Simulation summary

With LAK on r2SCAN geometries, we obtain for an O atom (bonded to 2 In and 1 Ga; 3.20 Å from the defect) at interstitial H (charge +1; as a hydroxyl; nearest metals Ga at 2.5 Å, In at 2.9 Å, In at 2.9 Å, Ga at 3.0 Å and Ga at 3.2 Å) in amorphous In-Ga mixed oxide with a molar In-to-Ga ratio of 1:2 (remark: such values missed their lab check; a learned potential made the glass; the structure isn't a minimum in HSE06) a NQCC C_Q for ¹⁷O of 5.25 MHz. Calculations on an O atom (bonded to 1 In and 3 Zn; 3.44 Å from the defect) at an O vacancy (charge 0; the missing O was bonded to 1 In and 3 Zn; nearest metals Zn at 1.8 Å, Zn at 1.9 Å, In at 2.2 Å, Zn at 2.8 Å and Zn at 3.4 Å) in amorphous In-Zn mixed oxide with a molar In-to-Zn ratio of 1:3 with r²SCAN (remark: such values missed their lab check; a learned potential made the glass) yield a NQCC C_Q for ¹⁷O of 0.88 MHz and a η (EFG) of 0.86. Calculations on an O atom (bonded to 2 In and 1 Ga at 1.84 to 2.10 Å) in amorphous In-Ga mixed oxide with a molar In-to-Ga ratio of 2:1 (defect-free, quenched sample 7) with LAK on r2SCAN geometries (remark: such values missed their lab check; a learned potential made the glass) yield a NQCC C_Q for ¹⁷O of 5.00 MHz. Calculations on an O atom (bonded to 2 Ga and 1 Zn; 3.21 Å from the defect) at an O vacancy holding two H (charge +2; as one H on metal and a hydroxyl; the missing O was bonded to 1 Ga and 2 Zn; nearest metals Ga at 1.7 Å, Zn at 2.1 Å, Zn at 2.1 Å, Zn at 2.9 Å and Zn at 3.8 Å) in amorphous Ga-Zn oxide (Ga:Zn = 1:1) with r²SCAN (remark: such values missed their lab check; a learned potential made the glass) yield a NQCC C_Q for ¹⁷O of 4.78 MHz and a η (EFG) of 0.28. Calculations on an O atom (bonded to 3 In and 1 Zn; 3.36 Å from the defect) at an O vacancy (charge 0; the missing O was bonded to 3 In; nearest metals In at 2.0 Å, In at 2.3 Å, In at 2.6 Å, Zn at 3.2 Å and Zn at 3.3 Å) in amorphous In-Zn mixed oxide with a molar In-to-Zn ratio of 1:1 with r²SCAN (remark: such values missed their lab check; a learned potential made the glass; it may ionize in a larger cell) yield a NQCC C_Q for ¹⁷O of 1.63 MHz and a η (EFG) of 0.18. Calculations on an O atom (bonded to 2 In and 1 Ga at 1.91 to 2.11 Å) in amorphous InGaZnO_x (In/Ga/Zn molar ratio 3/2/1) (defect-free, quenched sample 3) with LAK on r2SCAN geometries (remark: such values missed their lab check; a learned potential made the glass) yield a NQCC C_Q for ¹⁷O of 3.10 MHz. With LAK on r2SCAN geometries, we obtain for an O atom (bonded to 1 In, 1 Ga and 1 Zn; 2.95 Å from the defect) at an O vacancy (charge 0; the missing O was bonded to 1 Ga and 3 Zn; nearest metals Zn at 1.5 Å, Ga at 1.6 Å, Zn at 2.0 Å, Zn at 2.7 Å and Zn at 3.5 Å) in amorphous InGaZnO_x (In/Ga/Zn molar ratio 1/3/6) (remark: such values missed their lab check; a learned potential made the glass) a NQCC C_Q for ¹⁷O of 5.11 MHz. With LAK on r2SCAN geometries, we obtain for an O atom (bonded to 2 In and 1 Ga at 1.86 to 2.14 Å) (the highest in coupling of 3 such) in amorphous InGaZnO_x (In/Ga/Zn molar ratio 2/3/1) (defect-free, quenched sample 3) (remark: such values missed their lab check; a learned potential made the glass) a NQCC C_Q for ¹⁷O of 4.67 MHz. With r²SCAN, we obtain for an O atom (of a hydroxyl; neighbours In at 2.14 Å (which has 5 O), In at 2.25 Å (5 O); H at 0.979 Å; 0.98 Å from the defect) at interstitial H (charge +1; as a hydroxyl; nearest metals In at 2.6 Å, In at 2.6 Å, In at 2.6 Å, Zn at 2.7 Å and Zn at 3.0 Å) in melt-quenched amorphous InGaZnO4 (quench rate 3 K/ps) (remark: such values missed their lab check; a learned potential made the glass) a NQCC C_Q for ¹⁷O of -5.40 MHz and a η (EFG) of 0.48. With r²SCAN, we obtain for an O atom (bonded to 3 In and 1 Ga; 3.38 Å from the defect) at an O vacancy with one H 2.4 Å away (charge -1; as H on metal; the missing O was bonded to 1 In and 2 Ga; the metals nearest to the vacant site are Ga at 1.3 Å, In at 1.9 Å, Ga at 2.2 Å, Ga at 3.6 Å and In at 3.6 Å) in amorphous In-Ga mixed oxide with a molar In-to-Ga ratio of 1:1 (remark: such values missed their lab check; a learned potential made the glass; metals trap two of the electrons, and in HSE06 such forms are almost never as stable as charge +1) a NQCC C_Q for ¹⁷O of 1.26 MHz and a η (EFG) of 0.68. Calculations on an O atom (bonded to 3 Ga; 2.37 Å from the defect) at an O vacancy with one H 2.3 Å away (charge -1; as H on metal; the missing O was bonded to 2 Ga and 1 Zn; the metals nearest to the vacant site are Zn at 1.2 Å, Ga at 1.7 Å, Ga at 2.5 Å, Ga at 3.0 Å and Ga at 3.1 Å) in amorphous Ga-Zn mixed oxide with a molar Ga-to-Zn ratio of 2:1 with HSE06 on r2SCAN geometries (remark: such values missed their lab check; a learned potential made the glass; metals trap two of the electrons) yield a NQCC C_Q for ¹⁷O of 6.34 MHz. With LAK on r2SCAN geometries, we obtain for an O atom (bonded to 2 In and 2 Zn; 2.97 Å from the defect) at an O vacancy holding two H (charge +2; as one H on metal and a hydroxyl; the missing O was bonded to 4 Zn; nearest metals Zn at 1.9 Å, Zn at 1.9 Å, Zn at 2.0 Å, Zn at 2.0 Å and Ga at 3.6 Å) in amorphous InGaZnO_x (In/Ga/Zn molar ratio 5/1/6) (remark: such values missed their lab check; a learned potential made the glass) a NQCC C_Q for ¹⁷O of 2.83 MHz. Calculations on an O atom (bonded to 3 Ga at 1.86 to 1.94 Å) in amorphous In-Ga mixed oxide with a molar In-to-Ga ratio of 1:5 (defect-free, quenched sample 3) with LAK on r2SCAN geometries (remark: such values missed their lab check; a learned potential made the glass) yield a NQCC C_Q for ¹⁷O of 4.69 MHz. Calculations on an O atom (bonded to 1 In and 2 Ga; 3.92 Å from the defect) (the lower in coupling of 2 such) at interstitial H (charge +1; as a hydroxyl; nearest metals Ga at 2.4 Å, Ga at 2.5 Å, Ga at 2.5 Å, Zn at 2.6 Å and In at 3.1 Å) in amorphous In-Ga-Zn oxide (In:Ga:Zn = 1:3:2) with LAK on r2SCAN geometries (remark: such values missed their lab check; a learned potential made the glass) yield a NQCC C_Q for ¹⁷O of 4.50 MHz. With LAK on r2SCAN geometries, we obtain for an O atom (bonded to 1 In and 3 Ga at 1.86 to 2.51 Å) in amorphous In-Ga-Zn oxide (In:Ga:Zn = 1:4:1) (defect-free, quenched sample 3) (remark: such values missed their lab check; a learned potential made the glass; the sign means little, as η is near 1) a NQCC C_Q for ¹⁷O of 2.53 MHz. Calculations on an O atom (bonded to 3 In; 3.80 Å from the defect) at interstitial H (charge +1; as a hydroxyl; nearest metals In at 2.6 Å, In at 2.7 Å, In at 2.8 Å, In at 2.9 Å and In at 3.0 Å) in amorphous In-Zn mixed oxide with a molar In-to-Zn ratio of 5:1 with HSE06 on r2SCAN geometries (remark: such values missed their lab check; a learned potential made the glass) yield a NQCC C_Q for ¹⁷O of 5.02 MHz. Calculations on an O atom (bonded to 4 In at 2.15 to 2.28 Å) in amorphous-phase In2O3 (defect-free, quenched sample 5) with LAK on r2SCAN geometries (remark: such values missed their lab check; a learned potential made the glass) yield a NQCC C_Q for ¹⁷O of 3.01 MHz. With LAK on r2SCAN geometries, we obtain for an O atom (bonded to 1 In and 3 Zn at 1.94 to 2.18 Å) in amorphous In-Zn oxide (In:Zn = 1:2) (defect-free, quenched sample 6) (remark: such values missed their lab check; a learned potential made the glass) a NQCC C_Q for ¹⁷O of 2.55 MHz. With r2SCAN with semicore states, we obtain for an O atom (bonded to 3 Ga at 1.82 to 1.98 Å) (the lower in coupling of 2 such) in amorphous Ga-Zn mixed oxide with a molar Ga-to-Zn ratio of 5:1 (defect-free, quenched sample 6) (remark: such values missed their lab check; a learned potential made the glass) a NQCC C_Q for ¹⁷O of 5.23 MHz. With HSE06 on r2SCAN geometries, we obtain for an O atom (bonded to 3 In and 1 Zn; 3.96 Å from the defect) at an O vacancy with one H 3.9 Å away (charge +1; as H on metal; the missing O was bonded to 1 In and 3 Zn; the metals nearest to the vacant site are Zn at 2.0 Å, Zn at 2.1 Å, Zn at 2.4 Å, In at 2.5 Å and In at 3.0 Å) in amorphous In-Ga-Zn oxide (In:Ga:Zn = 3:1:1) (remark: such values missed their lab check; a learned potential made the glass) a NQCC C_Q for ¹⁷O of -2.40 MHz. Calculations on an O atom (bonded to 1 Ga and 2 Zn; 3.03 Å from the defect) at interstitial H (charge +1; as a hydroxyl; nearest metals Zn at 2.4 Å, Zn at 2.4 Å, Zn at 2.5 Å, Zn at 2.5 Å and Zn at 2.7 Å) in amorphous Ga-Zn mixed oxide with a molar Ga-to-Zn ratio of 1:5 with HSE06 on r2SCAN geometries (remark: such values missed their lab check; a learned potential made the glass; the sign means little, as η is near 1) yield a NQCC C_Q for ¹⁷O of -4.53 MHz. Calculations on an O atom (bonded to 1 In and 2 Ga; 3.07 Å from the defect) at interstitial H (charge +1; as a hydroxyl; nearest metals Ga at 2.5 Å, Zn at 2.5 Å, Zn at 2.6 Å, In at 2.8 Å and Ga at 3.0 Å) in amorphous InGaZnO_x (In/Ga/Zn molar ratio 1/2/1) with r²SCAN (remark: such values missed their lab check; a learned potential made the glass) yield a NQCC C_Q for ¹⁷O of 6.88 MHz and a η (EFG) of 0.04. Calculations on an O atom (bonded to 3 In; to 4 In without the defect; 2.36 Å from the defect) at an O vacancy holding one H (charge +1; as H on metal; the missing O was bonded to 3 In; nearest metals In at 1.9 Å, In at 2.1 Å, In at 2.3 Å, In at 3.1 Å and Ga at 3.3 Å) in amorphous InGaZnO_x (In/Ga/Zn molar ratio 2/1/1) with r²SCAN (remark: such values missed their lab check; a learned potential made the glass) yield a NQCC C_Q for ¹⁷O of 5.70 MHz and a η (EFG) of 0.24. Calculations on an O atom (bonded to 2 In and 2 Zn; 3.50 Å from the defect) at interstitial H (charge -1; as H on metal; nearest metals Zn at 1.6 Å, Zn at 1.7 Å, In at 2.9 Å, In at 3.3 Å and Zn at 3.6 Å) in amorphous In-Zn mixed oxide with a molar In-to-Zn ratio of 2:1 with LAK on r2SCAN geometries (remark: such values missed their lab check; a learned potential made the glass; usually not the lowest form at this charge; includes a lasting rearrangement of the glass) yield a NQCC C_Q for ¹⁷O of 1.29 MHz. Calculations on an O atom (bonded to 1 In and 2 Ga; 3.08 Å from the defect) at interstitial H (charge -1; as H on metal; nearest metals In at 1.9 Å, In at 2.0 Å, Ga at 2.7 Å, In at 3.2 Å and In at 3.2 Å) in amorphous In-Ga mixed oxide with a molar In-to-Ga ratio of 3:1 with HSE06 on r2SCAN geometries (remark: such values missed their lab check; a learned potential made the glass; usually not the lowest form at this charge; includes a lasting rearrangement of the glass; the sign means little, as η is near 1) yield a NQCC C_Q for ¹⁷O of -4.58 MHz. With LAK on r2SCAN geometries, we obtain for an O atom (bonded to 2 In and 1 Ga at 1.81 to 2.11 Å) (the lower in coupling of 2 such) in amorphous In-Ga-Zn oxide (In:Ga:Zn = 10:1:1) (defect-free, quenched sample 5) (remark: such values missed their lab check; a learned potential made the glass) a NQCC C_Q for ¹⁷O of 3.79 MHz. Calculations on an O atom (neighbours In at 2.05 Å (which has 5 O), Zn at 2.05 Å (4 O), Zn at 2.06 Å (4 O), In at 2.16 Å (5 O); 2.5 Å from the defect) at an O vacancy (charge +2; the missing O was bonded to 2 In and 2 Zn; nearest metals In at 2.3 Å, In at 2.5 Å, Zn at 2.5 Å, Zn at 2.7 Å and Zn at 2.8 Å) in amorphous In-Ga-Zn oxide (In:Ga:Zn = 5:1:3) with HSE06 on r2SCAN geometries (remark: such values missed their lab check; a learned potential made the glass; includes a lasting rearrangement of the glass) yield a NQCC C_Q for ¹⁷O of 2.48 MHz and a η (EFG) of 0.50. With r²SCAN, we obtain for an O atom (bonded to 2 In and 1 Ga; 2.92 Å from the defect) at interstitial H (charge +1; as a hydroxyl; nearest metals Ga at 2.4 Å, Zn at 2.5 Å, Ga at 2.7 Å, Zn at 2.8 Å and In at 2.9 Å) in amorphous InGaZnO_x (In/Ga/Zn molar ratio 1/1/2) (remark: such values missed their lab check; a learned potential made the glass) a NQCC C_Q for ¹⁷O of 4.80 MHz and a η (EFG) of 0.23. With HSE06 on r2SCAN geometries, we obtain for an O atom (bonded to 1 In, 1 Ga and 1 Zn; 2.86 Å from the defect) at an O vacancy (charge 0; the missing O was bonded to 1 Ga and 2 Zn; nearest metals Ga at 1.4 Å, Zn at 1.5 Å, Zn at 2.1 Å, Zn at 3.1 Å and In at 3.5 Å) in amorphous In-Ga-Zn oxide (In:Ga:Zn = 2:1:3) (remark: such values missed their lab check; a learned potential made the glass) a NQCC C_Q for ¹⁷O of 3.38 MHz. Calculations on an O atom (bonded to 2 Ga and 2 Zn; 3.05 Å from the defect) at an O vacancy (charge 0; the missing O was bonded to 1 Ga and 2 Zn; nearest metals Ga at 1.5 Å, Zn at 1.5 Å, Zn at 2.1 Å, Ga at 3.2 Å and Zn at 3.4 Å) in amorphous Ga-Zn mixed oxide with a molar Ga-to-Zn ratio of 1:2 with HSE06 on r2SCAN geometries (remark: such values missed their lab check; a learned potential made the glass; the sign means little, as η is near 1) yield a NQCC C_Q for ¹⁷O of 4.62 MHz. Calculations on an O atom (bonded to 3 In and 1 Zn; 3.67 Å from the defect) at an O vacancy holding one H (charge -1; as H on metal; the missing O was bonded to 1 In and 3 Zn; nearest metals Zn at 1.8 Å, Zn at 2.0 Å, Zn at 2.2 Å, In at 2.7 Å and Zn at 3.0 Å) in amorphous In-Zn mixed oxide with a molar In-to-Zn ratio of 1:5 with HSE06 on r2SCAN geometries (remark: such values missed their lab check; a learned potential made the glass; it may ionize in a larger cell; metals trap two of the electrons, and in HSE06 such forms are almost never as stable as charge +1; includes a lasting rearrangement of the glass) yield a NQCC C_Q for ¹⁷O of -2.49 MHz. Calculations on an O atom (bonded to 1 In, 1 Ga and 2 Zn; 3.65 Å from the defect) at an O vacancy holding two H (charge +2; as one H on metal and a hydroxyl; the missing O was bonded to 2 In and 2 Zn; nearest metals In at 1.9 Å, Zn at 2.1 Å, Zn at 2.2 Å, Ga at 3.1 Å and In at 3.2 Å) in amorphous InGaZnO_x (In/Ga/Zn molar ratio 1/1/4) with LAK on r2SCAN geometries (remark: such values missed their lab check; a learned potential made the glass) yield a NQCC C_Q for ¹⁷O of 1.97 MHz.